Q: What does DFT-r2SCAN give for the Ti-Ti pair (Ti on Cu's site) in Cu (copper) (Fm-3m, #225) (supercell of 108 sites, pair distance 4.40 Å, ideal sites 4.37 Å apart, 2 shared host neighbours)?
A: The change in the relaxation volume on pairing is -0.2 Å³, the largest displacement of a host atom is 0.05 Å, the Bader charge of Ti is 1.38 e, the shortest Ti-Cu distance is 2.56 Å and the displacement of Ti off the lattice site is 0.01 Å.